First-principles data

## film of L10 NbIr(101) on hexagonal WC(101̄0)
r2SCAN+rVV10 results
work of separation per unit area: 5.16 J/m^2
shortest interfacial contact distance: 2.00 Å
Φ(NbIr) − Φ(WC): -1.08 eV

## I4/mmm Gd2BiO2(001) on I-42m Cu2HgSiTe4(001)
r2SCAN+rVV10 results
remark: this method failed a lab check: work of separation
work of separation per unit area: 2.36 J/m^2

## film of orthorhombic PtO₂(100) on cubic AlAs(110)
r2SCAN+rVV10 results
work of separation per unit area: 2.89 J/m^2
shortest interfacial contact distance: 1.76 Å
dipole potential step across the interface: 2.30 eV

## film of tetragonal AgAlS₂(103) on tetragonal CuGaSe₂(103)
r2SCAN+rVV10 results
work of separation per unit area: 1.69 J/m^2
shortest interfacial contact distance: 2.29 Å
dipole potential step across the interface: 0.606 eV

## I4/mmm TiAl3(001) on F-43m GaSb(100)
r2SCAN+rVV10 results
remark: this method failed a lab check: work of separation
work of separation per unit area: 2.38 J/m^2

## film of CsCl-type TlCl(110) on tetragonal CuGaS₂(101), lattice match 2
r2SCAN+rVV10 results
work of separation per unit area: 0.483 J/m^2
shortest interfacial contact distance: 2.28 Å
dipole potential step across the interface: -1.71 eV

## Sn(100)–La₂SiO₅(1̄01) interface
r2SCAN+rVV10 results
remark: this method failed a lab check: a work of adhesion's change between two substrates
interface separation energy: 0.570 J/m^2
adhesion work (no more than twice the surface energy of the metal): 0.569 J/m^2
contact angle: 92.4 deg

## film of fcc Cu(100) on cubic V₃Sb(100)
r2SCAN+rVV10 results
work of separation per unit area: 3.15 J/m^2
shortest interfacial contact distance: 2.54 Å
Φ(Cu) − Φ(V₃Sb): 0.560 eV

## Pnma SrCaGe(001) on P63/mmc MoTe2(0001)
r2SCAN+rVV10 results
work of separation per unit area: 0.628 J/m^2
shortest interfacial contact distance: 3.25 Å
dipole potential step across the interface: -1.71 eV

## film of α-MoB(001) on cubic Ir(100)
r2SCAN+rVV10 results
work of separation per unit area: 5.54 J/m^2
shortest interfacial contact distance: 2.02 Å
Φ(MoB) − Φ(Ir): -1.05 eV

## film of rhombohedral CuAlO₂(011̄2) on cubic PbS(100)
r2SCAN+rVV10 results
work of separation per unit area: 0.674 J/m^2
shortest interfacial contact distance: 2.69 Å
dipole potential step across the interface: 0.488 eV

## film of trigonal AlPO₄(0001) on hexagonal MoS₂(0001)
r2SCAN+rVV10 results
work of separation per unit area: 0.315 J/m^2
shortest interfacial contact distance: 2.68 Å
dipole potential step across the interface: 0.798 eV

## film of tetragonal AlInP₂(112) [zincblende (110)] on cubic Sc₂O₃(110)
r2SCAN+rVV10 results
work of separation per unit area: 0.858 J/m^2
shortest interfacial contact distance: 1.75 Å
dipole potential step across the interface: 1.91 eV

## I-42d ZnSnSb2(101) on P42/mnm SnO2(100)
r2SCAN+rVV10 results
work of separation per unit area: 0.600 J/m^2
shortest interfacial contact distance: 1.94 Å
dipole potential step across the interface: -1.28 eV

## P21/c NdS2(100) on P21/c NdSe2(100)
r2SCAN+rVV10 results
work of separation per unit area: 1.48 J/m^2
shortest interfacial contact distance: 2.92 Å
dipole potential step across the interface: -0.188 eV

## Fm-3m GeTe(100) on F-43m GaN(110)
r2SCAN+rVV10 results
work of separation per unit area: 1.13 J/m^2
shortest interfacial contact distance: 1.92 Å
dipole potential step across the interface: -0.227 eV

## film of delafossite PtCoO₂(011̄2) on orthorhombic LaInO₃(001)
r2SCAN+rVV10 results
remark: this method failed a lab check: work of separation
work of separation per unit area: 1.85 J/m^2

## Pa-3 SrN2O6(100) on Fm-3m KF(100)
r2SCAN+rVV10 results
work of separation per unit area: 0.176 J/m^2
shortest interfacial contact distance: 3.01 Å
dipole potential step across the interface: 0.0820 eV

## film of monoclinic Pd₅B₂(100) on monoclinic V₂Se₉(110)
r2SCAN+rVV10 results
remark: this method failed a lab check: work of separation
work of separation per unit area: 1.61 J/m^2

## film of tetragonal Ti₃Ge(110) on monoclinic Ta₆S(100), lattice match 2
r2SCAN+rVV10 results
work of separation per unit area: 4.08 J/m^2
shortest interfacial contact distance: 2.40 Å
Φ(Ti₃Ge) − Φ(Ta₆S): -0.106 eV

## film of orthorhombic W₂C(010) on tetragonal Ba₄Sb₂O(101)
r2SCAN+rVV10 results
remark: this method failed a lab check: work of separation
work of separation per unit area: 1.75 J/m^2

## I41/amd ScPO4(110) on P42/mnm TiO2(100), fit 2
r2SCAN+rVV10 results
work of separation per unit area: 1.58 J/m^2
shortest interfacial contact distance: 2.02 Å
dipole potential step across the interface: 0.0645 eV

## Pnna GeAsSe(001) on Pbcn BiVO4(010)
r2SCAN+rVV10 results
work of separation per unit area: 0.357 J/m^2
shortest interfacial contact distance: 2.95 Å
dipole potential step across the interface: -0.394 eV

## film of cubic MgSe(100) on β-ZrMo₂O₈(001)
r2SCAN+rVV10 results
work of separation per unit area: 0.712 J/m^2
shortest interfacial contact distance: 1.99 Å
dipole potential step across the interface: -0.419 eV